DFT results

[DFT-r2SCAN] ScAu₂ in I4/mmm, tetragonal, (100)-oriented surface, 5.3-Å-thick slab: workfunction = 4.0 eV
[DFT-r2SCAN] WZ indium arsenide, (10-10)-oriented surface, 11.2-Å-thick slab: specific surface energy = 0.5 J m-2; vs experiment: InAs (F-43m): surface energy 0.43 J/m² (single crystal, (110) face, indentation)
[DFT-PBEsol] diplatinum silicide (Pt₂Si) in P31m, trigonal: unit-cell parameter a = 6.491 Å, c-axis lattice parameter = 3.545 Å
[DFT-r2SCAN] CaFe₂Si₄O₁₂ in C2, monoclinic, F(O) (site 5 of 6), site fraction 1/24 (remark: not the ground state): unit-cell parameter a = 9.711 Å, b lattice parameter = 8.834 Å, c-axis lattice parameter = 5.295 Å, average nearest-neighbor distance at the doped site = 1.634 Å, per-atom volume change ΔV/V_0 = 1.057 %